First-principles data

1. a free-standing (0001) film of 8 cation layers cut from α (corundum, R-3c) Al2O3, indexed on a 4.8 × 4.8 × 13.0 Å cell, with 1 × (O added as a peroxide) on each face per 20 Å² cell: r2SCAN+rVV10 (remark: not checked against measurements; the k-mesh can miss a band edge) average ionization potential of the two surfaces 7.14 eV, average electron affinity (EA) of the top and bottom surfaces 2.85 eV, theoretical bandgap energy (counting any surface states) 4.29 eV